Simulation summary

Q: What does HSE06 ΔSCF on r2SCAN+rVV10 geometries give for a surface O atom (bonded to 2 Si; 2.6 Å below the surface's top heavy atom; one of 10 alike) of α-quartz SiO2(10-10) with 7.6 vicinal silanols per nm² (remark: its lab check passed, but had no case like this)?
A: The oxygen 1s ionisation energy referred to the vacuum level and calibrated against one measured line is 538.09 eV and the XPS chemical shift of O 1s from the substrate component is 0.00 eV.